First-principles data

According to r2SCAN+rVV10, the reaction Ga(CH3)3(g) + H* → Ga(CH3)2* + CH4(g) (exchange with a surface group; the two bonds swap partners) at a surface Si atom on H:Si(110) surface (1.25 nm² supercell) has a product bond length r(Ga–Si) for the newly formed bond of 2.41 Å.

According to r2SCAN ΔSCF, a nearest-neighbor Sn$_\text{Hf}$–H$_\text{i}$ pair in baddeleyite-type hafnia (charge -1, atom: O with 2 Hf at 2.04 to 2.08 Å and 1 Sn at 2.15 Å, 2.1 Å from the defect) (remark: such values missed their lab check) has an O 1s core-level shift relative to the same site in the perfect crystal of -0.41 eV, an O 1s core-level shift with respect to the site-averaged pristine bulk value of -0.66 eV, an O 1s BE shift due to initial-state effects, relative to the same lattice site in the pristine bulk of -0.34 eV and a final-state contribution to the O 1s core-level shift relative to the same site in the perfect crystal of -0.07 eV.